First-principles data

tetragonal Cs2Sr2AsSb (P4mm, no. 99) was studied in DFT-LDA, where its calculated lowest direct band-gap energy E_dir equals 1.204 eV.